DFT results

According to HSE06, K4HF3 in Pm-3m has a computed least direct gap of 6.15 eV and a computed band gap with spin-orbit coupling of 5.48 eV.